* Sc3SnC [Pm-3m, #221], relaxed using the r2SCAN functional: PBEsol + Boltzmann transport with a constant mean free path (remark: the same calculation in r2SCAN missed its lab check) Hall carrier density at 295 K from the absolute value of the average Hall coefficient 1.49 ×10²² cm⁻³, μ_Hall/ℓ (T = 295 K, MFP ℓ in nm) 2.11 cm² V⁻¹ s⁻¹
* gas-phase ion-pair formation e⁻ + HfCpCl → HfCl⁺ + Cp⁻ + e⁻: PBE0-D3(BJ)//ωB97X-D3(BJ) (remark: not checked against measurements; a ground state's spin is unsure) thermochemical onset at 0 K 9.88 eV
* diamond-cubic germanium [Fd-3m, #227], nitrogen–vacancy pair (N_{Ge}–v_{Ge}), total magnetic moment 1 μB for q = 0 and 0 μB for q = -1: DD-r2SCAN (remark: the spin is unsure; a lower electronic state was found; depends on the cell's size; such barriers missed their lab check, and real ones can be far lower) non-radiative hole-capture barrier by Marcus theory, starting from charge state -1 0.01 eV
* 5-atom Al cluster on Ru(0001), with a full layer of H in fcc hollows, non-reacted adsorption configuration: r2SCAN+rVV10 (remark: this method missed its lab check; a larger cell may hold a lower, longer shape; rests on an intact structure that is metastable against reacting with the surface) energy of the heaped or upright form less the flat-lying form 0.39 eV
* BiRe2O6 [C2/c], r2SCAN structure, axes b < c < a: r2SCAN + Boltzmann transport with a constant mean free path (remark: not checked against measurements) three-axis average of the transverse orbital MR at a field-mean free path product of 100 T nm 1.5 %, three-axis average of the transverse orbital MR at a field-mean free path product of 1000 T nm 47 %, orbital Δρ/ρ (B ∥ I, three-axis average, Bℓ = 100 T nm) 0.69 %, orbital Δρ/ρ (B ∥ I, three-axis average, Bℓ = 1000 T nm) 16 %
* amorphous Ga-Zn oxide (Ga:Zn = 1:2), Zn atom (bonded to 4 O at 1.98 to 2.22 Å), defect-free, quenched sample 1: HSE06 on r2SCAN geometries (remark: such values missed their lab check; a learned potential made the glass) C_Q (e²qQ/h) of ⁶⁷Zn 31.4 MHz
* alpha-SnO, erbium-for-tin substitution: DD-RSH-CAM nearest-neighbour Er–O distance, charge state +1 2.19 Å, erbium displacement from the lattice site in the +1 charge state 0.04 Å
* tantalum-doped R3m InGaZnO4 with a dopant concentration of 3.1×10²¹ cm⁻³ (25% of the indium sites), Ga/Zn layer-ordered crystal, periodic neutral dopants, pristine r2SCAN cell, no SOC: HSE06 on r2SCAN geometries (remark: this method missed its lab check) calculated ΔEg on doping (host-like band edges) -0.296 eV
* gallium antimonide-I, interstitial carbon atom (C_{i}): HSE06 nearest-neighbour C–Ga distance, charge state +1 1.91 Å, nearest-neighbour C–Ga distance, charge state 0 1.95 Å, nearest-neighbour C–Ga distance, charge state -1 1.97 Å
* H2O2 adsorbed on β-Si3N4(0001) with 6.0 OH and 6.0 NH per nm², coverage 0.67 per nm², intact: RPBE-D3//r2SCAN+rVV10 (remark: not checked against measurements; the surface is metastable, as it has a lower form) adsorption energy (negative if bound) -0.54 eV
* Cl⁻ formation from gaseous VOCl2 by electron-induced ion-pair dissociation, leaving VOCl⁺: PBE0-D3(BJ)//ωB97X-D3(BJ) (remark: not checked against measurements) thermochemical onset at 0 K 9.33 eV
* metal-ferroelectric-metal stack of (001)-oriented P4mm PbTiO3 and Pd(001) electrodes at zero bias, 16 cation planes thick, ending in TiO2 below and PbO above, fcc Pd strained to fit the film, abrupt single-domain model, polarized toward the top interface, planes counted from the interface that the polarization points away from: r2SCAN+rVV10 (remark: not checked against measurements) local cation–anion polar displacement normal to the interface at cation plane 1 0.31 Å, local cation–anion polar displacement normal to the interface at cation plane 2 0.40 Å, local cation–anion polar displacement normal to the interface at cation plane 3 0.32 Å, local cation–anion polar displacement normal to the interface at cation plane 4 0.42 Å, local cation–anion polar displacement normal to the interface at cation plane 5 0.32 Å, local cation–anion polar displacement normal to the interface at cation plane 6 0.43 Å
* Ge dangling bond (backed by three Ge) with added H near the interface of GeO2 on Ge(001) (model 2), Ge side of interface 2, d = 0.0 Å: HSE06 (remark: one site in one model; a lower structure may be missing; not checked against measurements) energy released on trapping interstitial hydrogen from 8.6 Å inside the germanium (positive if bound, Fermi energy at the germanium valence band top) 2.04 eV, Eb (relative to H_i at 8.6 Å depth in Ge, EF = EV + Eg/2 of Ge, positive if bound) 2.06 eV, binding energy relative to interstitial H at a depth of 8.6 Å in the Ge (positive if bound) with the Fermi level at the Ge conduction band minimum 1.41 eV
* isolated neutral Ag–Lu atom pair, lowest electronic state found, unrestricted calculation: scalar-relativistic r2SCAN ⟨S²⟩ at 1.5 Å 2.01, ⟨S²⟩ at 1.6 Å 2.01, ⟨S²⟩ at 1.8 Å 0.00, ⟨S²⟩ at 2 Å 0.00, ⟨S²⟩ at 2.2 Å 0.00, ⟨S²⟩ at 2.4 Å 0.00
* isolated neutral Li–Ar atom pair, lowest electronic state found, relative to the separated-atom limit: scalar-relativistic Hartree-Fock (remark: not checked against measurements) energy relative to the separated atoms at R = 3.25 Å 0.117 eV
* monoclinic HfO2 [P21/c], Mg on Hf's site, net spin 2 μB at charge +2 and 1 μB at charge +1: HISS (remark: the same atoms are lower as another defect) offset ΔQ of the potential energy curve minima for charge states +2 and +1 3.59 amu^½ Å, ΔR_max between charge states +2 and +1 0.16 Å